DFT results

* clean W(110) surface, reaction SiH3(NSi2H6) → SiH2(NSi2H6)* + H* at a full inhibitor layer of aniline (bound by aniline → C6H6N* + ½ H2; 2.7 per nm²), 1.48 nm² cell, gas at 10 Pa: transition-state theory on rev-vdW-DF2//r2SCAN+rVV10 (remark: not checked against measurements; from a constrained structure, not a true saddle; the inhibitors move aside, over an unknown barrier; the rate leaves out the wait in a deeper state, so may be far too fast; the top may be a constrained point on the way into the layer; with estimated vibrations) log10 of the net rate per site in s⁻¹, ignoring competing reactions (150 °C) 1.9, log10 of the net rate per site in s⁻¹, ignoring competing reactions (250 °C) 1.6, log10 of the net rate per site in s⁻¹, ignoring competing reactions (350 °C) 1.3
* amorphous HfO2 with 6.7 OH per nm², reaction HfCl4 → HfCl3* + Cl* at a full inhibitor layer of phenylphosphonic acid (bound by PhPO3H2 + OH* → PC6H5O3* + H* + H2O; 3.3 per nm²), less one molecule per cell,, 1.19 nm² cell, gas at 10 Pa: transition-state theory on ωB97M-V//r2SCAN+rVV10 (remark: not checked against measurements; in the adsorbed product the ligand only bridges to the surface; one patch of a glass that a learned potential made; the product can fall back, so it assumes a further step that takes 1 s; with estimated vibrations) log10 of the net rate per site in s⁻¹, ignoring competing reactions (150 °C) -5.6, log10 of the net rate per site in s⁻¹, ignoring competing reactions (250 °C) -4.5, log10 of the net rate per site in s⁻¹, ignoring competing reactions (350 °C) -3.8